Computed values

ωB97M-V//ωB97X-D3(BJ) run on homolytic cleavage of the O–Cl bond in gaseous ClO (remark: not checked against measurements) finished: ΔE_diss(0 K) = 2.78 eV
PBEsol + dilute-defect thermodynamics run on Al2Y (space group Fd-3m), 0.2 atomic percent excess yttrium (remark: the same calculation in r2SCAN missed its lab check on diffusion in compounds; a lower path may exist) finished: apparent activation energy for interstitial-mediated diffusion at 300 °C, Y interstitial, formation plus migration = 4.82 eV